* orthorhombic LaNbO4 (space group Cmc2_1, no. 36): G0W0+BSE (remark: doubtful) exciton binding energy (lowest direct state) 0.516 eV, E_X (lowest bright state) 4.193 eV, n(589 nm) with excitonic effects 2.340; vs measured: LaNbO4 (fergusonite, C2/c): refractive index 2.187 (single crystal, greatest principal value)
* rhombohedral RbB2NbO6 (space group R-3, no. 148), cell parameters taken from KB2NbO6: G0W0+BSE exciton binding energy (lowest direct state) 1.221 eV, n(589 nm) with excitonic effects 1.880; vs measured: unstrained RbB2NbO6 (phase not stated): refractive index 1.757 (at 589 nm, least principal value)